Calculated properties

formula  system  method  result
Ga-doped m-ZrO2 (P21/c), 6.25 cat% Ga, with 1.56% compensating O vacancies  +3% biaxial strain relative to the polar phase's (111) plane, lowest-energy orientation for this phase, one Zr30Ga2O63 SQS cell  r²SCAN+rVV10  mean Bader charge of Ga 1.99 e; mean Bader charge of Zr 2.68 e; mean Bader charge of O -1.34 e
polar orthorhombic (Pca21) Hf0.5Zr0.5O2 with Ga on 6.25% of the cation sites and compensating vacancies on 1.56% of the O sites  (111) film at 0% biaxial strain, one quasi-random Hf15Zr15Ga2O63 cell  r²SCAN+rVV10  mean Bader charge of Ga 2.01 e; mean Bader charge of Hf 2.73 e; mean Bader charge of Zr 2.69 e; mean Bader charge of O -1.35 e
wurtzite GaN doped with 50% In on the cation sites  zero external stress, random alloy modelled by one Ga24In24N48 SQS  r²SCAN+rVV10  mean Bader charge of Ga 1.65 e; mean Bader charge of In 1.56 e; mean Bader charge of N -1.61 e